First-principles data

a free-standing (110) film of 6 cation layers cut from polar orthorhombic (Pca21) HfO2, polar axis c, bare by r2SCAN+rVV10 (remark: not checked against measurements) => effective coordination number in cation layer 1 from the surface, averaged over both faces 5.3, effective coordination number in cation layer 2 from the surface, averaged over both faces 6.7, effective coordination number in cation layer 3 from the surface, averaged over both faces 6.9
isolated slab with 8 metal-atom layers built from bulk P42/nmc Hf0.5Zr0.5O2 in the (110) orientation, indexed with a = 3.6 Å, b = 3.6 Å, c = 5.2 Å, Hf and Zr on alternating planes, each surface with 2 × (2 F in place of one O) per 26 Å² by r2SCAN+rVV10 (remark: not checked against measurements; it may have no barrier to the lower form; only metastable) => eff. coordination no., cation layer 1 from the higher-vacuum-level side 6.9, eff. coordination no., cation layer 2 from the higher-vacuum-level side 6.8, eff. coordination no., cation layer 3 from the higher-vacuum-level side 6.7, eff. coordination no., cation layer 4 from the higher-vacuum-level side 6.6, eff. coordination no., cation layer 5 from the higher-vacuum-level side 6.7, eff. coordination no., cation layer 6 from the higher-vacuum-level side 6.7
polar o-phase (Pca21) ZrO2 (100) film with 6 layers of metal ions and vacuum on both sides, polar axis along c, each face with 2 extra O in peroxide form per 26 Å² surface cell by r2SCAN+rVV10 (remark: not checked against measurements) => effective coordination number in cation layer 1 from the surface, averaged over both faces 6.5, effective coordination number in cation layer 2 from the surface, averaged over both faces 6.3, effective coordination number in cation layer 3 from the surface, averaged over both faces 6.6
freestanding (100)-oriented film of TiO2 in the α-PbO2 structure (Pbcn, 2 cation layers thick), clean slab, indexed to a 4.5 × 5.5 × 4.9 Å bulk cell by r2SCAN+rVV10 (remark: not checked against measurements; the film left that phase as it relaxed, and what it became depends on the search) => effective coordination number in cation layer 1 from the surface, averaged over both faces 4.5